Calculated properties

r²SCAN gives a complex of chlorine replacing oxygen and strontium replacing zirconium in baddeleyite (ZrO2) (charge +4, at a 3-fold site of O, C1 symmetry, atom: the defect's Cl, with 2 O, 3 Zr and 1 Sr as neighbours) an ωE (stiffest axis, all other atoms clamped) of 482 cm-1, a middle principal Einstein frequency of the atom with the rest of the lattice held fixed of 398 cm-1 and an Einstein wavenumber along the softest principal axis (all other atoms fixed) of 369 cm-1.